crystal & space group & functional & theoretical k-mesh bandgap (can be wider than the actual bandgap, values under 0.1 eV given as 0) [eV] \\
\hline
Cr3BC2 & P63mc & PBE & 0.00 \\
K2Na2V2O5 & P21/c, no. 14 & r2SCAN & 0.31 \\
Ca2CoAs2O8 & C2/m & r2SCAN & 1.99 \\
SrCo4CrO7 & Cmc21, no. 36 & PBE+U & 0.68 \\